* 2H-MoSe2 (P63/mmc), interstitial Ar: HSE06 d$_{NN}$(Ar–Se) at q = 0 2.76 Å